Calculated properties

tetragonal Ti5Ru3 [P4/mmm, tetragonal] by DFT-PBEsol → heat of formation -0.59 eV per atom